Calculated properties

ULi2NaS4 (space group I-4m2, no. 119) was studied in DFT-r2SCAN, where its U 6d orbital occupancy per atom equals 2.7, its U 5f orbital occupancy per atom equals 2.9, its band center ε_5f − E_VBM of occupied U states equals -0.83 eV, its S 3p orbital occupancy per atom equals 4.7 and its band center ε_3p − E_VBM of occupied S states equals -1.85 eV.

Within DFT-r2SCAN, GaNi8As2 (space group Immm, no. 71) is found to have a Re(ε) at 633 nm of -7.2 and an imaginary part of the dielectric constant at a wavelength of 633 nm of 17.

Within r²SCAN+rVV10 shifted to the HSE06 gap, OsCs2Br2F4 (space group Fmmm, no. 69) is found to have a theoretical absorption onset energy minus bandgap of 1.31 eV, a direct absorption edge (α = 10 μm⁻¹) of 3.27 eV, an optical absorption coefficient for vertical transitions at a wavelength of 589 nm of 0.016 per μm and a theoretical maximum power conversion efficiency of a 0.5 μm thick solar cell from direct absorption of 0.9 %.

Within DFT-r2SCAN, IrCrVSi (space group F-43m, no. 216) (remark: metallic, and in good metals electrons carry most of the heat) is found to have a K/G of 2.44, a longitudinal wave velocity of 6.27 km/s, a transverse acoustic velocity of 3.23 km/s, an average speed of sound of 3.61 km/s, a ΘD of 464 K and an amorphous limit of the lattice thermal conductivity of 1.3 W/(m K).

The 119Sn nuclear gamma resonance (NGR) spectrum of SnCs2I3Cl (space group Immm, no. 71) was studied in r²SCAN+rVV10, where its Sn Mössbauer shift δ (w.r.t. CaSnO3 or SnO2) equals 4.02 mm/s, its quadrupole splitting (QS) at the Sn site equals -0.37 mm/s, its principal component of the electric field gradient at the tin site equals 4.06 ×10²¹ V/m² and its asymmetry parameter of the electric field gradient at Sn equals 0.81.

Within DFT-r2SCAN, Rh4FeTi5 (space group P4/mmm, no. 123) is found to have a Fe magnetic moment of 1.71 μB.

Within r²SCAN shifted to the HSE06 gap, SnSrBa (space group F-43m, no. 216) is found to have a zero-frequency electronic refractive index of 3.17, a high-frequency dielectric constant of 10.1, a refractive index at a wavelength of 589 nm of 4.10, a direct absorption edge (α = 1 μm⁻¹) of 0.74 eV, a theoretical absorption onset energy minus bandgap of 0.03 eV and a direct absorption edge (α = 10 μm⁻¹) of 1.78 eV.

YMgIr4 (space group F-43m) was studied in DFT-r2SCAN, where its ⟨q_Bader⟩(Y) equals 1.78 e, its ⟨q_Bader⟩(Mg) equals 1.65 e and its ⟨q_Bader⟩(Ir) equals -0.86 e.

Ba2PdNbO6 (space group Fm-3m) was studied in DFT-r2SCAN, where its average spin moment per Pd atom including induced moments equals 0.95 μB.

Within r²SCAN shifted to the HSE06 gap, MnPbLi3O6 (space group P1, no. 1) is found to have a theoretical absorption onset energy minus bandgap of 0.13 eV, a direct absorption edge (α = 10 μm⁻¹) of 1.65 eV, an optical absorption coefficient for vertical transitions at a wavelength of 589 nm of 10 per μm and a theoretical maximum power conversion efficiency of a 0.5 μm thick solar cell from direct absorption of 27.2 %.

Al2VNb (space group P4/mmm, no. 123) was studied in DFT-r2SCAN, where its bulk resistivity times mean free path along the axis where the product is largest equals 32.6 ×10⁻¹⁶ Ω m².

LaC6N9 (space group Cmcm, no. 63) was studied in DFT-r2SCAN, where its ⟨q_Bader⟩(La) equals 2.32 e, its ⟨q_Bader⟩(C) equals 1.79 e and its ⟨q_Bader⟩(N) equals -1.45 e.

RhHf5Sb2 (space group I4/mcm, no. 140) was studied in DFT-r2SCAN, where its average atomic basin volume of hafnium from Bader analysis equals 16.9 Å^3, its average atomic basin volume of rhodium from Bader analysis equals 23.0 Å^3 and its average atomic basin volume of antimony from Bader analysis equals 29.4 Å^3.

NiAu2Zn2 (space group C2/m) was studied in DFT-r2SCAN, where its V/N equals 14.6 Å³/atom.

Pt5RhNi6 (space group Immm, no. 71) was studied in DFT-r2SCAN, where its V/N equals 13.0 Å³/atom.

NpPdBi2O8 (space group C2/m, no. 12) was studied in DFT-r2SCAN, where its DOS at the Fermi level (SOC included) equals 0.30 per eV per atom.

CuCoTi2 (space group Fm-3m, no. 225) was studied in DFT-r2SCAN, where its Curie transition temperature equals 454 K, its mean-field ordering temperature equals 510 K, its Curie–Weiss temperature equals 510 K and its spin-wave bandwidth equals 192 meV.

FeHfGe2 (space group Pbam, no. 55) was studied in DFT-r2SCAN, where its formation energy equals -0.40 eV atom⁻¹.

BaVO2(SeO3)F (space group Pbca) was studied in DFT-r2SCAN, where its average atomic basin volume of barium from Bader analysis equals 24.0 Å^3, its average atomic basin volume of vanadium from Bader analysis equals 6.6 Å^3, its average atomic basin volume of selenium from Bader analysis equals 16.2 Å^3, its average atomic basin volume of oxygen from Bader analysis equals 15.3 Å^3 and its average atomic basin volume of fluorine from Bader analysis equals 13.7 Å^3.

Sc2IrPdIn4 (space group Amm2) was studied in DFT-r2SCAN, where its shortest Ir–In bond length equals 2.71 angstrom, its shortest Pd–In bond length equals 2.73 angstrom, its shortest Sc–Pd bond length equals 2.89 angstrom and its shortest Sc–Ir bond length equals 2.91 angstrom.

La4InGe2 (space group I-42d) was studied in DFT-r2SCAN, where its Re(ε) at 633 nm equals 2.8 and its imaginary part of the dielectric constant at a wavelength of 633 nm equals 16.

Within DFT-r2SCAN, BiTb3Na4S8 (space group R-3m, no. 166) is found to have a shortest Tb–S bond length of 2.76 angstrom, a shortest Bi–S bond length of 2.81 angstrom and a shortest Na–S bond length of 2.89 angstrom.

Within DFT-r2SCAN, AgCu3Sc4 (space group P4/mmm, no. 123) is found to have a formation energy of -0.27 eV atom⁻¹.

Within DFT-r2SCAN, Cu4YLa (space group Immm, no. 71) is found to have a bulk resistivity times mean free path along the axis where the product is largest of 22.9 ×10⁻¹⁶ Ω m².